DFT results

K2S2O5 [P21/m], -2.25% biaxial strain in the (001) plane; r2SCAN; lowest optical phonon frequency at Γ (imaginary shown as negative): 56.99 cm⁻¹